Computed values

Crystal & Case & Theory & Remark & Vacuum level (VL) shift due to the adsorbate, referenced to the adsorbate-free surface [eV] \\
\hline
amorphous SiO$_2$ with 4.1 Si-CH$_3$ groups/nm² & intact adsorbed Hf(MeCp)2Me(OMe), surface coverage 0.69 nm⁻² & r2SCAN on r2SCAN+rVV10 geometries & one small patch, and a learned potential made the glass & 0.20 \\
OH-terminated amorphous Al$_2$O$_3$ (7.2 OH nm⁻²) & intact adsorbed Pt(MeCp)Me3, surface coverage 0.90 nm⁻² & r2SCAN on r2SCAN+rVV10 geometries & one small patch, and a learned potential made the glass; the surface is metastable, as it has a lower form & 0.06 \\